With r2SCAN-L, we obtain for HfTa3CN3 [P3m1] (remark: doubtful: it includes the strain energy of another functional's geometry) an enthalpy of formation of -1.20 eV/atom.

With DFT (r2SCAN), we obtain for La3AlO [Pm-3m] a λe-ph of 0.294 and an electron mean free path at 300 K of 8.468 nm.

Calculations on Sc2Pd2Zn [C2/m] with HISS yield a calculated electronic band gap of 0.00 eV.

With BEEF-vdW, we obtain for Ti3CrN4 [Pm-3m] a net magnetic moment μ of 0.30 μB per atom.